Compound & Space group & Case & Functional & Remark & Result \\
\hline
HgFe$_2$Y$_3$ & P4/mmm, tetragonal & - & r2SCAN & not the ground state; doubtful: it relaxed to a cell whose proportions differ from the given one's by over 8% & lowest optical phonon at the zone centre (negative if imaginary) 48.99 cm⁻¹ \\
Ga$_3$Tl$_3$SeS$_2$Te$_3$ & P1, triclinic & at p = 3 GPa & rVV10 & - & lowest optical phonon at the zone centre (negative if imaginary) 33.14 cm⁻¹ \\
Ga$_4$InP$_2$As$_3$ & R3m, rhombohedral & - & PBEsol & - & lowest optical phonon at the zone centre (negative if imaginary) 40.99 cm⁻¹ \\
Al$_2$InNSb$_2$ & Cm, monoclinic & - & SevenNet-0 (machine-learned potential) & - & lowest optical phonon at the zone centre (negative if imaginary) 19.79 cm⁻¹ \\
AlZnPdRh & P4mm, tetragonal & at p = 3 GPa & MACE-MPA-0 (machine-learned potential) & - & lowest optical phonon at the zone centre (negative if imaginary) 114.1 cm⁻¹ \\
NiAs-type SnAu & - & - & MACE-MPA-0 (machine-learned potential) & - & lowest optical phonon at the zone centre (negative if imaginary) 46.10 cm⁻¹ \\
In$_2$La$_3$ & I4/mmm, tetragonal & - & HSEsol & - & lowest optical phonon at the zone centre (negative if imaginary) 18.84 cm⁻¹ \\
Mg2Cd3Te5 & R3m & - & PBEsol & - & lowest optical phonon at the zone centre (negative if imaginary) 20.10 cm⁻¹ \\
Ag7Sn & Fm-3m & +1% biaxial strain in the (111) plane & r2SCAN & - & lowest optical phonon at the zone centre (negative if imaginary) 59.00 cm⁻¹ \\
MnCo2Sn & Fm-3m & +3% biaxial strain in the (001) plane & PBEsol & - & lowest optical phonon at the zone centre (negative if imaginary) 186.1 cm⁻¹ \\
LiRbBr$_2$ & Immm, orthorhombic & at p = 1.5 GPa & PBEsol & - & lowest optical phonon at the zone centre (negative if imaginary) 34.19 cm⁻¹; mean electronic relative permittivity 2.934; long-wavelength refractive index (mean over directions) 1.713 \\
B2 GaCo & Pm-3m, cubic & +1% strain applied along the [001] axis & HSE06 & - & lowest optical phonon at the zone centre (negative if imaginary) 238.2 cm⁻¹ \\